Calculations on a neutral S-on-Te antisite (next to 3 W) in WVS3Te (P3m1) (36-atom cell) with PBEsol+DMFT yield a largest lasting moment of a d shell in the paramagnet of 0.741 μB and a largest instantaneous moment of a d shell of 1.952 μB. With PBEsol+DMFT, we obtain for MnFe4Pt4Ni (P4mm) (remark: not the ground state) a largest lasting moment of a d shell in the paramagnet of 3.720 μB and a largest instantaneous moment of a d shell of 3.852 μB. With PBEsol+DMFT, we obtain for Co8Pt (I4/mmm, tetragonal) a largest lasting moment of a d shell in the paramagnet of 0.897 μB and a largest instantaneous moment of a d shell of 1.667 μB. Calculations on a neutral V-on-Ni antisite in VNiGa (I4mm) (27-atom cell) with PBEsol+DMFT yield a largest lasting moment of a d shell in the paramagnet of 0.925 μB and a largest instantaneous moment of a d shell of 2.046 μB. With PBEsol+DMFT, we obtain for Ge substituting for P in CrPS4 (C2/m) (1 in 6) a largest lasting moment of a d shell in the paramagnet of 3.093 μB and a largest instantaneous moment of a d shell of 3.301 μB. Calculations on Mn substituting for Al in Ti2AlC MAX phase (P63/mmc) (25% Mn) with PBEsol+DMFT yield a largest lasting moment of a d shell in the paramagnet of 3.445 μB and a largest instantaneous moment of a d shell of 3.629 μB. With PBEsol+DMFT, we obtain for the (11-20) surface of MnPtAl (P63/mmc, hexagonal) (slab thickness = 8.6 Å) a largest lasting moment of a d shell in the paramagnet of 3.669 μB and a largest instantaneous moment of a d shell of 3.790 μB. With PBEsol+DMFT, we obtain for Y3NiAlS7 (P63) a largest lasting moment of a d shell in the paramagnet of 1.741 μB and a largest instantaneous moment of a d shell of 1.827 μB. With PBEsol+DMFT, we obtain for Zr5TaCoGa2 (Cm, monoclinic) (near configuration) a largest lasting moment of a d shell in the paramagnet of 0.076 μB and a largest instantaneous moment of a d shell of 1.445 μB. Calculations on the (1 0 0) surface of Ni5O8 (C2/m, monoclinic) (slab thickness = 9.0 Å) with PBEsol+DMFT (remark: not the ground state) yield a largest lasting moment of a d shell in the paramagnet of 1.836 μB and a largest instantaneous moment of a d shell of 1.919 μB. With PBEsol+DMFT, we obtain for ruthenium oxide (RuO2) (Pa-3, cubic) a largest lasting moment of a d shell in the paramagnet of 0.529 μB and a largest instantaneous moment of a d shell of 1.677 μB. With PBEsol+DMFT, we obtain for substitutional F on the O site (5-fold site) in Sr2CrNbO6 (C2/m, monoclinic) (1 of 18 replaced) (remark: not the ground state) a largest lasting moment of a d shell in the paramagnet of 2.818 μB and a largest instantaneous moment of a d shell of 2.986 μB.